Calculated properties

Q: What does PBE+U give for RbGdTa2O7 (P4/mmm, no. 123)?
A: The net moment is 0.64 μB/atom.

Q: What does DFT-PBEsol give for LaScFe2O6 (R32, no. 155)?
A: The net moment is 0.58 μB/atom.

Task: estimate the DFT-PBE result for TiNbO4 (I-4m2, no. 119) (+0.8% isotropic strain within the (001) plane).
Answer: net moment 0.10 μB/atom

Task: estimate the DFT-r2SCAN result for corundum V2O3 (R-3c).
Answer: net moment 0.52 μB/atom

Q: What does DFT-PBEsol give for VPt2S3Se3 (P3m1, no. 156)?
A: The net moment is 0.13 μB/atom.

Q: What does r2SCAN+rVV10 give for Sr2CrGeO6 (Fm-3m, no. 225) (using the Sr2CrSnO6 cell parameters)?
A: The net moment is 0.20 μB/atom.

Q: What does DFT-PBE give for MnFePtPd5 (Pmmm, no. 47)?
A: The net moment is 1.08 μB/atom.

Q: What does DFT-PBEsol give for MnPtCo2Ni4 (Pmm2) (on the lattice of MnFeCo2Ni4) (remark: doubtful)?
A: The net moment is 0.75 μB/atom.

Task: estimate the r2SCAN+rVV10 result for CoPtNi2Al4 (I4/mmm, no. 139).
Answer: net moment 0.20 μB/atom

Task: estimate the DFT-PBE result for Rb4Ni6AuSn2 (R-3m, no. 166).
Answer: net moment 0.25 μB/atom

Task: estimate the AM05 result for MnCoO2 (I41/amd, no. 141).
Answer: net moment 1.72 μB/atom

Q: What does DFT-r2SCAN give for VNb2TaO8 (Pm, no. 6)?
A: The net moment is 0.24 μB/atom.

Task: estimate the DFT (LDA) result for 1T-vanadium ditelluride (P-3m1, no. 164) (ε_[0001] = +1%, uniaxial).
Answer: net moment 0.19 μB/atom

Task: estimate the DFT-PBE result for GeFeH2 (Cmmm, no. 65).
Answer: net moment 0.00 μB/atom

Task: estimate the DFT-PBE result for MnFe2Pd3Ni6 (Pmm2, no. 25) (+2.4% isotropic strain within the (001) plane).
Answer: net moment 1.21 μB/atom

Task: estimate the WC result for Co7Ni (Pmm2) (+0.75% biaxial strain in the (001) plane).
Answer: net moment 1.49 μB/atom